Ta2FeRuAs2 (Pm); r2SCAN; hole mass (along b): 0.82 m_e; hole mass (at 11° from the normal to the bc plane): 0.86 m_e; hole mass (at 11° from c): 1.0 m_e
Mg4CeN4 (C2/m); r2SCAN; hole mass (along b): 1.1 m_e; hole mass (at 4° from the normal to the bc plane): 14 m_e; hole mass (at 4° from c): 19 m_e
Mn2CaI6 (P-31m); r2SCAN+U+rVV10; hole mass (in the ab plane): 2.2 m_e
CsHB2P2O9 (P21/c); r2SCAN; hole mass (at 3° from a): 14 m_e
W2Mn2LaSr3O12 (P21); r2SCAN+U; hole mass (along b): 1.6 m_e; hole mass (along a): 4.2 m_e
yttrium fluoride (YF3) (Cmcm); r2SCAN; hole mass (along b): 2.7 m_e; hole mass (along a): 7.1 m_e; hole mass (along c): 7.4 m_e
C6H9BBr3P (P21/c); r2SCAN+rVV10; hole mass (at 4° from a): 5.9 m_e; hole mass (along b): 6.5 m_e; hole mass (at 4° from the normal to the ab plane): 11 m_e
ScCs2Br5 (I4mm); r2SCAN+rVV10; hole mass (in the ab plane): 1.7 m_e; hole mass (along c): 23 m_e
AgCs2Br2F2 (Cmce); r2SCAN+rVV10; hole mass (along b): 5.2 m_e; hole mass (along c): 5.2 m_e; hole mass (along a): 35 m_e
CuCaO2 (P4/mmm); r2SCAN; hole mass (in the ab plane): 0.30 m_e
Na4PbS4 (P-421c); r2SCAN; hole mass (in the ab plane): 1.4 m_e; hole mass (along c): 2.3 m_e
ScAgF4 (P21/c); r2SCAN; hole mass (at 12° from the normal to the ab plane): 3.6 m_e; hole mass (along b): 3.8 m_e; hole mass (at 12° from a): 7.0 m_e
Rh2SrO4 (Pnma); r2SCAN; hole mass (along b): 4.3 m_e; hole mass (along c): 5.3 m_e; hole mass (along a): 11 m_e
C3H12F3N (Pnma); r2SCAN+rVV10; hole mass (along b): 7.8 m_e; hole mass (along a): 18 m_e; hole mass (along c): 26 m_e
FrB3H8 (Cmcm); r2SCAN+rVV10; hole mass (along c): 1.4 m_e; hole mass (along a): 4.7 m_e; hole mass (along b): 27 m_e
NpHgRbTe3 (Cmcm); r2SCAN+rVV10; hole mass (along c): 0.35 m_e; hole mass (along a): 0.51 m_e; hole mass (along b): 3.4 m_e
NpSr2K3S6 (C2/m); r2SCAN+rVV10; hole mass (along a): 2.8 m_e
WKSbO6 (Ima2); r2SCAN; hole mass (along a): 2.7 m_e; hole mass (along b): 2.7 m_e; hole mass (along c): 5.4 m_e
C16H12MnN2O4 (P-1); r2SCAN+rVV10; hole mass (at 5° from c): 31 m_e
MgBa3Sb2O9 (P63/mmc); r2SCAN; hole mass (in the ab plane): 1.9 m_e; hole mass (along c): 3.1 m_e
SnHo3Na3S8 (R-3m); r2SCAN; hole mass (in the ab plane): 0.72 m_e; hole mass (along c): 6.6 m_e
Cs3In3P4O16 (C2/c); r2SCAN; hole mass (at 6° from c): 23 m_e
CaB2S4 (Cc); r2SCAN; hole mass (along [101]): 1.1 m_e; hole mass (along b): 2.0 m_e; hole mass (at 3° from [10−1]): 4.5 m_e
PuSm2Ca3N6 (C2/m); r2SCAN; hole mass (along a): 1.1 m_e; hole mass (along b): 1.2 m_e; hole mass (normal to the ab plane): 2.8 m_e